Formula  System  Method  Remark  Segregation energy at the most stable site, relative to an interstitial site in bulk Ru (negative = favorable segregation) [eV]
B solute at the (11-24)[1-100] symmetrical tilt grain boundary in hcp Ru  one solute atom per 0.65 nm²  RPBE  the same calculation in r2SCAN missed its lab check  -2.11